r2SCAN run on VW2Zr [P4/mmm] (remark: without LO-TO splitting) finished: highest Γ-point phonon frequency = 291 cm-1
LDA+SOC run on Au3FrS2 [P-3m1] (remark: doubtful) finished: average electron effective mass = 0.28 mₑ
PBEsol run on Hf2SnBi3 [P-4m2] finished: density of states within about 0.4 eV of the Fermi energy = 0.421 states/eV per atom, highest phonon frequency at q = 0 for the cell used in the calculation = 184.8 cm-1
r2SCAN run on WO3 [P-421m], -1.5% biaxial strain in the (001) plane finished: frequency of the lowest Γ-point optical mode (negative values denote imaginary frequencies) = -103.4 cm-1